{"formula": "Sc3InAlN5", "sg": "Cm, No. 8", "case": "Ti_Sc (site 1 of 3), 1/9 substitution", "xc": "rSCAN", "computed widest gap near the Fermi level [eV]": 1.359, "computed gap between filled and empty levels [eV]": 0.000}